Simulation summary

formula, symmetry, theory, remark, highest magnetic moment on any atom [μB], volume magnetization μ_0M [T], Fermi-level spin polarization magnitude [%]
In₄RuTm₅, "P4/mmm, no. 123", DFT (r2SCAN), 4f moments left out, 0.17, 0.01, 3